Within r²SCAN, the (010) surface of Ba<sub>2</sub>AlGe<sub>2</sub> in Ibam is found to have a surface formation energy of 0.3 J/m^2.